Calculated properties

With HSE06 on r²SCAN geometries, we obtain for an O atom (bonded to 2 Ga and 1 Zn; 3.30 Å from the defect) at interstitial H (charge +1; as a hydroxyl; nearest metals Zn at 2.4 Å, Zn at 2.5 Å, In at 2.6 Å, Ga at 2.9 Å and In at 3.0 Å) in a-InGaZnO$_4$ obtained at a quenching rate of 3 K ps⁻¹ (remark: such values missed their lab check; a learned potential made the glass; includes a lasting rearrangement of the glass) an oxygen-17 quadrupolar coupling C_Q of 5.27 MHz.